gaseous CoF(iPr-amd) (name: (N,N'-diisopropylacetamidinato)fluorocobalt) was studied in ωB97M-V//ωB97X-D3(BJ), where its Co-centred 3d character of the orbital holding the additional electron in the structurally relaxed anion equals 97 % and its root-mean-square (RMS) radius of the orbital occupied by the extra electron in the geometry-optimized anion equals 0.8 Å.